* tetragonal Ca3Mn2AmO8 (space group P4mm): r2SCAN+U volume 12 Å³ per atom
* orthorhombic LuPdGe (space group Imm2): DFT (r2SCAN) volume 18 Å³ per atom
* hexagonal La3RuAl3Sn2 (space group P-62m): DFT (r2SCAN) volume 25 Å³ per atom
* Fr5Rb3F8 (space group R-3m): DFT (r2SCAN) volume 27 Å³ per atom
* cubic SrCaIr4 (space group F-43m): DFT (r2SCAN) volume 18 Å³ per atom
* triclinic TlSn2VF8 (space group P-1): r2SCAN+U volume 16 Å³ per atom
* monoclinic Zr2TiNiPd3As4 (space group Pm): DFT (r2SCAN) volume 17 Å³ per atom
* hexagonal SrPt3Zn2 (space group P6/mmm): DFT (r2SCAN) volume 18 Å³ per atom
* monoclinic Rb2ScNp3O12 (space group C2/m): r2SCAN+U volume 18 Å³ per atom
* Ba2NpF8 (space group C2/m): DFT (r2SCAN) volume 16 Å³ per atom
* orthorhombic SrAg4Au2 (space group Cmmm): DFT (r2SCAN) volume 21 Å³ per atom
* Ba2Ag7Ga2 (space group C2/m): DFT (r2SCAN) volume 23 Å³ per atom
* monoclinic Rb2Nb3Cl9 (space group C2/m): r2SCAN+rVV10 volume 26 Å³ per atom
* cubic NbRuZn4 (space group F-43m): DFT (r2SCAN) volume 14 Å³ per atom
* K2MgOs3O12 (space group R-3m): DFT (r2SCAN) volume 15 Å³ per atom
* Y8PtSe4S3 (space group R-3m): DFT (r2SCAN) volume 23 Å³ per atom